Crystal & Space group & Functional & Strongest infrared line [cm-1] & Strongest infrared line's intensity [km/mol] & Total infrared intensity [km/mol] & Highest polar longitudinal frequency [cm-1] \\
\hline
Bi$_{7}$Ta$_{3}$O$_{18}$ & C2/m & r2SCAN meta-GGA & 134 & 4856 & 43048 & 877 \\
In$_{3}$PS$_{3}$ & Pmn2$_{1}$ & r2SCAN+rVV10 and r2SCAN & 298 & 414 & 2295 & 381 \\
KCuF3 & P4/mbm & r2SCAN and HSE06 & 493 & 329 & 984 & 565 \\
Rb$_{3}$ZnBr$_{5}$ & Pnma & r2SCAN+rVV10 and r2SCAN & 232 & 96.1 & 540 & 245 \\